| Compound | Symmetry | Case | Method | Result |
|---|---|---|---|---|
| calcium nickel arsenide (CaNiAs2) | Cmcm, orthorhombic | (101) face, spin-paired calculation | r2SCAN | workfunction 4.18 eV |
| HO4PbV(010) | P-1, triclinic | - | r2SCAN+rVV10 | surface energy per unit area 0.29 J/m2 |
| HfZnGa11As13 | P1 | - | r2SCAN+rVV10 | shear modulus μ 39 GPa; elastic modulus 99 GPa |
| Zn4PSeSCl | I-4 | - | HSE06 | formation enthalpy -0.78 eV atom⁻¹ |
| OSTh | P2_13, cubic | - | r2SCAN+rVV10 | formation enthalpy -3.30 eV atom⁻¹ |
| LiTi3S6 | P-3m1 | (0001) surface | r2SCAN+rVV10 | surface energy per unit area 0.19 J/m2 |
| magnesium zinc oxide (Mg3ZnO4) | R-3m, rhombohedral | (01-18) face | r2SCAN+rVV10 | VBM depth below vacuum 5.15 eV |
| thorium technetium cobalt silicide (Th2Tc3CoSi4) | Ibam, orthorhombic | (103) face, spin-paired calculation | r2SCAN | workfunction 4.00 eV |